First-principles data

## Mn on the Si site at the tetragonal WSi2(110)/Si-terminated 3C-SiC(111) coincidence interface, 0.71 nm² of interface per solute atom, surface cell ratio 4:9, relative rotation 0.2°, residual SiC strain -1.7% / -2.5%
r²SCAN results
remark: not checked against measurements; an idealized interface, with no sites tried inside the SiC; may not be fully relaxed; includes a transfer of charge that parted faces wouldn't have
surface segregation energy from a substitutional site in bulk WSi2 to the SiC fracture surface (negative if favorable): 0.00 eV